Within PBEsol, MgZnSe2 in P3m1 (+2.25% uniaxial strain along [0001], other dimensions held) is found to have a minimum optical phonon frequency ω_min at the Γ point (imaginary modes negative) of 51.12 cm^-1 and a direction-averaged optical dielectric constant of 6.012.